Calculated properties

[r²SCAN molecular dynamics] bare α-quartz SiO₂(0001), closed by siloxane bridges, one impact of a neutral 50 eV Ar atom, incident along the normal, on a line that passes 1.66 Å from O at the top and 1.59 Å from O 0.2 Å below the top, slab at 0 K (remark: the total energy wasn't well conserved; one trajectory, not a mean): kinetic energy of the atoms that stay (at the run's end, after 555 fs) = 5.43 eV, gain in potential energy (at the run's end, after 555 fs) = 6.98 eV, energy carried off by the damping that stands for the surrounding solid (at the run's end, after 555 fs) = 38.68 eV
[r²SCAN molecular dynamics] β-Si3N4(0001) with 6.0 NH2 and 6.0 NH per nm², after 4.0 exchanges per nm² of NH2 for Cl, one impact of a neutral 25 eV Ar atom, incident along the normal, aimed at a point 0.1 Å from the highest Si atom, on a line that passes 0.53 Å from H 0.8 Å above the top and 0.93 Å from N at the top, slab at 0 K (remark: the total energy wasn't well conserved; one trajectory, not a mean): kinetic energy of the atoms that stay (at the run's end, after 254 fs) = 6.18 eV, gain in potential energy (at the run's end, after 254 fs) = 5.58 eV, energy carried off by the damping that stands for the surrounding solid (at the run's end, after 254 fs) = 9.00 eV
[r²SCAN molecular dynamics] bare silicon (100) with p(2×2) dimer buckling, one impact of a neutral 5 eV F atom, incident along the normal, aimed at a point 0.1 Å from the highest Si atom, on a line that passes 0.10 Å from Si at the top and 1.82 Å from Si 1.4 Å below the top, slab at 0 K (remark: the total energy wasn't well conserved; one trajectory, not a mean): kinetic energy of the atoms that stay (at the run's end, after 324 fs) = 3.25 eV, gain in potential energy (at the run's end, after 324 fs) = 0.17 eV, energy carried off by the damping that stands for the surrounding solid (at the run's end, after 324 fs) = 1.58 eV
[r²SCAN molecular dynamics] bare non-crystalline Al₂O₃, one impact of a neutral 50 eV Ar atom, incident along the normal, aimed at a point 0.1 Å from the highest Al atom, on a line that passes 0.10 Å from Al 0.5 Å below the top and 1.69 Å from O at the top, slab at 0 K (remark: one trajectory, not a mean; a learned potential made the glass): kinetic energy of the atoms that stay (at the run's end, after 271 fs) = 12.71 eV, gain in potential energy (at the run's end, after 271 fs) = 16.18 eV, energy carried off by the damping that stands for the surrounding solid (at the run's end, after 271 fs) = 20.09 eV